Computed values

VBiPb2O6 (P4/mmm)
functional: GGA-PBE
remark: not the ground state
net magnetic moment: 0.10 μB/atom

D03 AlFe3, at 10 gigapascals
functional: GGA-PBEsol
net magnetic moment: 1.34 μB/atom
experiment: AlFe3 (Fm-3m) at ambient pressure: saturation moment per atom 1.3 μB

CdNiV (Amm2)
functional: GGA-PBE
net magnetic moment: 0.00 μB/atom

La3FeWO9 (P63)
functional: r²SCAN
net magnetic moment: 0.00 μB/atom

MnNbBaSb2 (I-4m2)
functional: GGA-PBEsol
net magnetic moment: 0.43 μB/atom

PtNi2CoAl2 (P4mm)
functional: WC
net magnetic moment: 0.23 μB/atom

VAg5F8 (C2)
functional: r²SCAN
net magnetic moment: 0.14 μB/atom

Ge2V3O8 (P2_1/c)
functional: r²SCAN
net magnetic moment: 0.54 μB/atom

As2FeGaO6 (R3), same cell size and shape as Sb2FeGaO6
functional: revPBE
net magnetic moment: 0.50 μB/atom

Pd2CoRh (C2/m)
functional: r²SCAN
net magnetic moment: 1.00 μB/atom

FeC2N2S2 (P-1)
functional: rVV10
net magnetic moment: 0.00 μB/atom

AgMnO2 (P63/mmc)
functional: GGA-PBE
remark: not the ground state
net magnetic moment: 1.00 μB/atom

CsCl-type FeCo, at 12 gigapascals
functional: rSCAN
net magnetic moment: 2.37 μB/atom
experiment: FeCo (Pm-3m) at ambient pressure: saturation moment per atom 2.5 μB (0 K)

CoCu (Cmme)
functional: GGA-PBE
net magnetic moment: 0.86 μB/atom

Ti2Cl3I3 (Amm2)
functional: GGA-PBE
net magnetic moment: 0.00 μB/atom

Pb2AuCr2 (I4_1/amd)
functional: GGA-PBE
net magnetic moment: 0.00 μB/atom

Al2Au2Pr (P4/nmm), biaxially strained by +0.75% in the (110) plane
functional: GGA-PBEsol
remark: doubtful: the run may have ended in a false, metastable or unconverged electronic or spin state
net magnetic moment: 0.47 μB/atom

BiV7O12 (Cm)
functional: PBE+U
net magnetic moment: 0.70 μB/atom

CaCu5-type LaNi5 (P6/mmm)
functional: LDA
net magnetic moment: 0.00 μB/atom

YVAs2 (P4/mmm)
functional: rSCAN
net magnetic moment: 0.00 μB/atom

Zn3CoRbF9 (P1)
functional: r²SCAN
net magnetic moment: 0.21 μB/atom

PbMnNb (P-62m), same cell size and shape as NbMnGe
functional: LAK
net magnetic moment: 0.94 μB/atom

ReSnSe4 (P2/m), at 0.5 gigapascals
functional: GGA-PBE
net magnetic moment: 0.00 μB/atom

VMnNa2F7 (Imma)
functional: PBE+U
net magnetic moment: 0.64 μB/atom

Cr2Zr4C3N3 (P4mm), antiferromagnetic order between adjacent (100) planes
functional: LDA
remark: doubtful: the run may have ended in a false, metastable or unconverged electronic or spin state
net magnetic moment: 0.00 μB/atom

NaTiNb2O6 (P4/mmm)
functional: GGA-PBE
net magnetic moment: 0.22 μB/atom

AlFeLa2O6 (P4/mmm), at 20 gigapascals
functional: BLYP
remark: doubtful
net magnetic moment: 0.16 μB/atom

SnCoAg2 (Fm-3m)
functional: LDA
net magnetic moment: 0.39 μB/atom

CuBe3O4 (Amm2)
functional: r²SCAN+rVV10
net magnetic moment: 0.12 μB/atom

Cr2SbTe (P-6m2), +1.2% biaxial strain in the (0001) plane
functional: AM05
net magnetic moment: 1.47 μB/atom

Co5AgCu2 (Pm)
functional: GGA-PBE
net magnetic moment: 1.05 μB/atom

paraelectric hexagonal MnYO3, ferromagnetic order
functional: GGA-PBEsol
net magnetic moment: 0.80 μB/atom
experiment: MnYO3 (hexagonal, P63cm): saturation moment per atom 0.04 μB (in a saturating field, average per Mn over oxygen-deficient strained film on Al2O3 with coexisting ferromagnetic and antiferromagnetic regions, SQUID magnetometry)